Within r2SCAN, La2AlTe (space group C2/m, no. 12) (temperature: 300) (remark: without scattering by electrons or spins; metallic, and in good metals electrons carry most of the heat; the lattice part leaves out scattering by electrons, so may be too high) is found to have a lattice thermal conductivity in r2SCAN at 300 K in the best direction of 1.37 W/(m K), a mean lattice thermal conductivity with one isotope of each element at 300 K by the Boltzmann equation in r2SCAN of 1.29 W/(m K), a lattice thermal conductivity along a at 300 K by the Boltzmann equation in r2SCAN of 1.25 W/(m K), a lattice thermal conductivity along b at 300 K by the Boltzmann equation in r2SCAN of 1.26 W/(m K) and a lattice thermal conductivity along c at 300 K by the Boltzmann equation in r2SCAN of 1.35 W/(m K).